With DFT-r2SCAN, we obtain for PbFCl-type SrClF (at 600 K) a κL along a in a single 100 nm grain of 1.7 W/m·K, a κL ∥ b (within one 100 nm grain) of 1.7 W/m·K and a c-axis lattice thermal conductivity of a single 100 nm grain of 0.98 W/m·K. Calculations on Ca3IrO6 (R-3) with DFT-r2SCAN yield a percent expansion of the a axis for 1% volume expansion of 0.28 and a percent c-axis strain at 1% volumetric strain of 0.43. Calculations on electrons in K4Ru(NO2)6 (R-3) with r2SCAN + spin-orbit coupling (remark: The electrons are so heavy that they may hop rather than move in bands, which the calculation assumes) yield a S (300 K, doping 1e+18 cm⁻³) of -763 μV/K, a S (300 K, doping 1e+19 cm⁻³) of -564 μV/K, a S (300 K, doping 1e+20 cm⁻³) of -366 μV/K and a S (300 K, doping 1e+21 cm⁻³) of -174 μV/K. With DFT-r2SCAN, we obtain for the In 3d XPS peak of brownmillerite Sr2In2O5 (reference: indium, in space group 139) an EB measured from E_VBM of 443.27 eV, a core-level shift of -0.63 eV, an initial-state contribution to the binding energy shift of -2.32 eV and a BE shift due to core-hole screening of 1.69 eV. Calculations on holes in the valence band of Zn3MoN4 (Pmn21) with HSE06 + spin-orbit coupling yield a S (300 K, doping 1e+18 cm⁻³) of 530 μV/K, a S (300 K, doping 1e+19 cm⁻³) of 334 μV/K, a S (300 K, doping 1e+20 cm⁻³) of 155 μV/K and a S (300 K, doping 1e+21 cm⁻³) of 72 μV/K. Calculations on Sr3O2(PO4) (Cmc21) with r2SCAN and HSE06 yield an ε_inf of 4.64, an ε_ion of 5.50, a refraction index of 2.15, a birefringence Δn of 1.297, an optical reflectivity at photon energies below Eg of 0.134 and a high-frequency polarizability α∞ of 21.0 Å³ per formula unit. With DFT-r2SCAN, we obtain for Cu2MgSiSe3S (Cm) (remark: signs depend on the cell's orientation) a piezoelectric stress constant (e31) of -0.17 C m⁻², a piezoelectric stress constant (e32) of 0.23 C m⁻², a piezoelectric stress constant (e33) of 0.09 C m⁻² and a piezoelectric stress constant (e35) of 0.02 C m⁻². With DFT-r2SCAN, we obtain for AuRhS2 (R-3m) an average LO phonon energy of 12 meV. Calculations on Ba3AlF9 (Pnma) with DFT-r2SCAN yield a highest lattice vibrational frequency of 660 cm^-1, a ⟨ωph⟩ of 245 cm^-1, a Debye temperature ΘD based on the mean phonon frequency ⟨ω⟩ of 469 K, a widest phononic band gap of 100 cm^-1, a ZPVE of 45.5 meV per atom and a specific heat cv at 298 K of 0.461 J g⁻¹ K⁻¹. Calculations on LaGaF6 (Fm-3m) with DFT-r2SCAN (remark: has imaginary modes) yield a max. polar LO freq. of 599 cm^-1. With r2SCAN+rVV10, we obtain for BaSr8As6 (R-3) (remark: has imaginary modes; without LO-TO splitting) an ω_max(Γ) of 166 cm^-1. Calculations on Cd4SeS3 (R3m) with r2SCAN+rVV10 yield a F_vib(50 K) of 29 meV per atom, a F_vib(100 K) of 23 meV per atom, a F_vib(200 K) of -1 meV per atom, a F_vib(298 K) of -35 meV per atom, a F_vib(600 K) of -184 meV per atom and a F_vib(1000 K) of -440 meV per atom. With DFT-r2SCAN, we obtain for Mg2ZnS3 (Cc) (at 300 K) a κph of 13 W/m·K, a phonon thermal conductivity of the isotopically pure crystal of 13 W/m·K, a lattice thermal conductivity including grain-boundary scattering (100 nm grains) of 6.3 W/m·K, a phonon thermal diffusivity of 7.6 mm²/s, a constant-volume volumetric heat capacity ρc_v of 1.69 MJ/(m³ K) and an anharmonic phonon line width in % of frequency (heat-capacity-weighted average) of 0.87. With HSE06 + spin-orbit coupling, we obtain for holes in the valence band of KBaPO4 (Pnma) (remark: The holes are so heavy that they may hop rather than move in bands, which the calculation assumes) a S (300 K, doping 1e+18 cm⁻³) of 772 μV/K, a S (300 K, doping 1e+19 cm⁻³) of 574 μV/K, a S (300 K, doping 1e+20 cm⁻³) of 376 μV/K and a S (300 K, doping 1e+21 cm⁻³) of 181 μV/K. Calculations on Y3ReO7 (C2221) with r2SCAN and HSE06 yield a C11 of 193 GPa, a C12 of 85.0 GPa, a C13 of 106 GPa, a C22 of 302 GPa, a C23 of 123 GPa and a C33 of 310 GPa. With HSE06 + spin-orbit coupling, we obtain for holes in the valence band of Na2AgSb (Cmcm) a S (300 K, doping 1e+18 cm⁻³) of 418 μV/K, a S (300 K, doping 1e+19 cm⁻³) of 230 μV/K, a S (300 K, doping 1e+20 cm⁻³) of 108 μV/K and a S (300 K, doping 1e+21 cm⁻³) of 79 μV/K. Calculations on BaMnB2O5 (P21/c) with DFT-HSE06 yield an ε_inf of 2.91, a refraction index of 1.70, a birefringence Δn of 0.047, an optical reflectivity at photon energies below Eg of 0.068 and a high-frequency polarizability α∞ of 10.9 Å³ per formula unit. With DFT-r2SCAN, we obtain for GdCuO2 (P63/mmc) a percent expansion of the a axis for 1% volume expansion of 0.42 and a percent c-axis strain at 1% volumetric strain of 0.16. With HSE06 + spin-orbit coupling, we obtain for electrons as charge carriers in CsLiN2H4S2O6 (P-1) a S (300 K, doping 1e+18 cm⁻³) of -410 μV/K, a S (300 K, doping 1e+19 cm⁻³) of -219 μV/K and a S (300 K, doping 1e+20 cm⁻³) of -71 μV/K. With r2SCAN+U, we obtain for MnZrO3 (R3c) (at 300 K) a κph of 7.1 W/m·K, a phonon thermal conductivity of the isotopically pure crystal of 7.2 W/m·K, a lattice thermal conductivity including grain-boundary scattering (100 nm grains) of 4.5 W/m·K, a phonon thermal diffusivity of 2.6 mm²/s, a constant-volume volumetric heat capacity ρc_v of 2.72 MJ/(m³ K) and an anharmonic phonon line width in % of frequency (heat-capacity-weighted average) of 2.6. Calculations on orthorhombic SrPbO3 with r2SCAN + spin-orbit coupling (remark: The undoped crystal's own electrons and holes change the coefficient by 10 μV/K or more up to 10¹⁹ per cm³ at 900 K, and the second set's often at heavier doping and lower temperature too. Those values hang on the gap, and on giving electrons and holes the same relaxation time. r2SCAN usually makes a gap too narrow. HSE06 gives these bands a gap of 1.36 eV) yield an undoped electrical conductivity over relaxation time at 600 K of 0.00063 ×10¹⁸ per Ω m s and an undoped electrical conductivity over relaxation time at 900 K of 0.029 ×10¹⁸ per Ω m s. With DFT-r2SCAN, we obtain for alpha-NaAlO2 (R-3m) a one-dimensional r.m.s. amplitude of vibration of sodium atoms at 298 K of 0.081 Å, a one-dimensional r.m.s. amplitude of vibration of aluminum atoms at 298 K of 0.057 Å and a one-dimensional r.m.s. amplitude of vibration of oxygen atoms at 298 K of 0.062 Å. With r2SCAN+rVV10 and r2SCAN, we obtain for Mg2TeS (P3m1) a maximum thickness-shear electromechanical coupling coefficient k² of 7.7 %, a largest effective transverse piezoelectric coefficient of a clamped film of 0.41 C m⁻² and a maximum piezoelectric energy-harvesting figure of merit (FOM) of 2.3 GPa. Calculations on holes in the valence band of wurtzite CuH with HSE06 + spin-orbit coupling yield a S (300 K, doping 1e+18 cm⁻³) of 521 μV/K, a S (300 K, doping 1e+19 cm⁻³) of 327 μV/K, a S (300 K, doping 1e+20 cm⁻³) of 159 μV/K and a S (300 K, doping 1e+21 cm⁻³) of 54 μV/K. With DFT-r2SCAN, we obtain for YAuIn (P-62m) a F_vib(50 K) of 19 meV per atom, a F_vib(100 K) of 12 meV per atom, a F_vib(200 K) of -15 meV per atom, a F_vib(298 K) of -55 meV per atom, a F_vib(600 K) of -220 meV per atom and a F_vib(1000 K) of -499 meV per atom. Calculations on electrons as charge carriers in BaV2O6 (C2/m) with r2SCAN + spin-orbit coupling (remark: The electrons are so heavy that they may hop rather than move in bands, which the calculation assumes) yield a S (600 K, doping 1e+18 cm⁻³) of -909 μV/K, a S (600 K, doping 1e+19 cm⁻³) of -710 μV/K, a S (600 K, doping 1e+20 cm⁻³) of -512 μV/K and a S (600 K, doping 1e+21 cm⁻³) of -311 μV/K. With r2SCAN+U, we obtain for SrLaMnNbO6 (Pc) a ΔHf of -3.20 eV/atom. Calculations on HfZr2N4 (Cmcm) with r2SCAN + spin-orbit coupling (remark: The undoped crystal's own electrons and holes change the coefficient by 10 μV/K or more up to 10¹⁸ per cm³ at 300 K, up to 10¹⁹ at 600 K and up to 10²⁰ at 900 K, and the second set's often at heavier doping and lower temperature too. Those values, of which some even have their sign reversed, hang on the gap, and on giving electrons and holes the same relaxation time. r2SCAN usually makes a gap too narrow. HSE06 gives these bands a gap of 0.71 eV) yield an undoped c-axis Seebeck coefficient at 300 K of 182 μV/K, an undoped c-axis Seebeck coefficient at 600 K of 156 μV/K and an undoped c-axis Seebeck coefficient at 900 K of 147 μV/K. With HSE06 + spin-orbit coupling, we obtain for holes in the valence band of B1 InN a S (900 K, doping 1e+18 cm⁻³) of 558 μV/K, a S (900 K, doping 1e+19 cm⁻³) of 657 μV/K, a S (900 K, doping 1e+20 cm⁻³) of 463 μV/K and a S (900 K, doping 1e+21 cm⁻³) of 264 μV/K. With DFT-r2SCAN, we obtain for LiZnPS4 (I-4) a static k value of 7.2. With DFT-r2SCAN, we obtain for zircon-type YVO4 a mean on-site interatomic force constant (IFC) for Y of 207 N/m, a mean on-site interatomic force constant (IFC) for V of 821 N/m and a mean on-site interatomic force constant (IFC) for O of 246 N/m. With DFT-r2SCAN, we obtain for Sr2BiVO6 (Cmc21) (at 300 K) a median phonon mean free path for heat conduction of 14 nm, a median velocity of the phonons responsible for heat conduction of 2.1 km s⁻¹ and a thermal-conductivity-weighted median phonon lifetime of 6.9 ps.